amorphous HfO2 with 6.7 OH per nm², reaction Hf(NMe2)4 → HfC8H24N4(H)* (in which the surface's O-H bond parts, with what it took from the surface in brackets; Hf(NMe2)4 = tetrakis(dimethylamido)hafnium) at a full inhibitor layer of benzenethiol (bound by PhSH + OH* → C6H5S* + H2O; 4.2 per nm²), less one molecule per cell,, 1.19 nm² cell by r2SCAN+rVV10 (remark: an unconfirmed saddle; one patch of a glass that a learned potential made) => d_TS(N–H), reacting atoms 1.62 Å, d_TS(O–H), reacting atoms 1.09 Å